Computed values

Bi2Pb3Te2Se4 (No. 166); r2SCAN+rVV10; incompressibility: 38 GPa